orthorhombic Fe₂CoCuB₄ in Imm2 by r²SCAN -> density of electronic states g(E) within roughly 0.2 eV on either side of the Fermi level 0.414 states/eV per atom, spin polarisation near the Fermi level -21.17 %, maximum spin magnetic moment on a single atom 1.242 Bohr magnetons
hexagonal USi₂ (uranium disilicide) in P6/mmm by PBEsol+SOC (remark: doubtful: the cell's symmetry or starting geometry may have kept it from a lower structure) -> density of electronic states g(E) within roughly 0.2 eV on either side of the Fermi level 1.331 states/eV per atom
Ag3PO4 in P-43m by optPBE-vdW -> density of electronic states g(E) within roughly 0.2 eV on either side of the Fermi level 0.079 states/eV per atom
orthorhombic PtAgCuAl in Pmmm, [010], [100] shear strain component = +0.75% by DFT-LDA -> density of electronic states g(E) within roughly 0.2 eV on either side of the Fermi level 0.367 states/eV per atom, mean Fermi velocity ⟨vF⟩ 7.082 10⁵ m/s, energy relative to the unstrained structure 0.277 meV/atom, shearing stress 0.838 GPa
orthorhombic Sc₂PSe in Pmmn, (001) biaxial strain, ε∥ = +1.5%, ε⊥ = 0 by optPBE-vdW -> density of electronic states g(E) within roughly 0.2 eV on either side of the Fermi level 0.393 states/eV per atom, energy relative to the unstrained structure 5.636 meV/atom, mean in-plane stress σ∥ (positive = tensile) 3.012 GPa
HfNi6Zn in P-6m2 by OFR2 -> density of electronic states g(E) within roughly 0.2 eV on either side of the Fermi level 1.010 states/eV per atom, spin polarisation near the Fermi level -32.71 %, maximum spin magnetic moment on a single atom 0.126 Bohr magnetons
orthorhombic La₂Ti₂HfZrPt₄ in C222 by GGA-PBEsol -> density of electronic states g(E) within roughly 0.2 eV on either side of the Fermi level 0.781 states/eV per atom, Voigt–Reuss–Hill shear modulus 39.04 GPa, Young's modulus (Voigt–Reuss–Hill average) 106.4 GPa, VRH Poisson's ratio 0.362, polycrystalline P-wave velocity 4.052 km s⁻¹, S-wave velocity of the polycrystalline material 1.884 km s⁻¹
tetragonal La₂HfRh₄Sn₃ in P-4m2 by r²SCAN -> density of electronic states g(E) within roughly 0.2 eV on either side of the Fermi level 0.592 states/eV per atom
EuNiCu2 in R3m by TASK -> density of electronic states g(E) within roughly 0.2 eV on either side of the Fermi level 1.990 states/eV per atom, mean Fermi velocity ⟨vF⟩ 1.239 10⁵ m/s, spin polarisation near the Fermi level 81.65 %, maximum spin magnetic moment on a single atom 6.550 Bohr magnetons
orthorhombic V₂Pd₃Au₃ in Fmmm by GGA-PBEsol -> density of electronic states g(E) within roughly 0.2 eV on either side of the Fermi level 1.131 states/eV per atom, spin polarisation near the Fermi level 93.02 %, Voigt–Reuss–Hill shear modulus 65.27 GPa, Young's modulus (Voigt–Reuss–Hill average) 175.4 GPa, maximum spin magnetic moment on a single atom 2.224 Bohr magnetons, VRH Poisson's ratio 0.343
hexagonal Sb2Te in P-3m1 by HSE06+D3(BJ) -> density of electronic states g(E) within roughly 0.2 eV on either side of the Fermi level 0.074 states/eV per atom
hexagonal NbC (niobium monocarbide) in P-6m2, uniaxially strained by +1.6% along [0001], zero transverse strain by SCAN -> density of electronic states g(E) within roughly 0.2 eV on either side of the Fermi level 0.816 states/eV per atom, mean Fermi velocity ⟨vF⟩ 3.667 10⁵ m/s